DFT results

Compound & Theory & Remark & Energy relative to the hcp structure [meV/atom] \\
\hline
beta-titanium & DFT (r2SCAN) & doubtful: it includes the strain energy of another functional's geometry & 140.3 \\